Calculated properties

With r²SCAN, we obtain for Sn₄PtY (Cmcm, orthorhombic) an yttrium 4d occupation number per atom of 2.1, a band center ε_4d − EF of occupied Y states of -2.62 eV, a platinum 5d occupation number per atom of 9.0, a band center ε_5d − EF of occupied Pt states of -4.01 eV, a tin 5s occupation number per atom of 1.5 and a band center ε_5s − EF of occupied Sn states of -7.42 eV.

With r²SCAN, we obtain for Sn₂La (Cmmm, orthorhombic) a tin 5p occupation number per atom of 2.5 and a band center ε_5p − EF of occupied Sn states of -1.98 eV.

Calculations on Ga₂PdRh (P4/mmm, tetragonal) with r²SCAN yield a gallium 4p occupation number per atom of 2.1 and a band center ε_4p − EF of occupied Ga states of -4.69 eV.

With r2SCAN+rVV10, we obtain for ScCdAgBr₆ (P3̄1c, trigonal) a silver 4d occupation number per atom of 9.9, a centre of gravity of the occupied Ag 4d states with respect to the top of the valence band of -1.92 eV, a cadmium 4d occupation number per atom of 10, a centre of gravity of the occupied Cd 4d states with respect to the top of the valence band of -7.59 eV, a scandium 3d occupation number per atom of 1.5 and a bromine 4p occupation number per atom of 5.5.